First-principles data

Crystal & Space group & System & Theory & Theoretical band-gap energy [eV] \\
\hline
(1 1 0) L-Mg$_2$NF surface & - & 4.4 Å thick & HSEsol & 1.06 \\
Sn2Si3C4Ge & Imm2 & - & DFT (PBEsol) & 0.00 \\
(0 0 1) Ag8 Sn1 surface & #139 & 6.1 Å thick & HSE06 hybrid DFT & 0.00 \\
KNa2GaH6 & Fm-3m & - & HSE06 hybrid DFT & 2.19 \\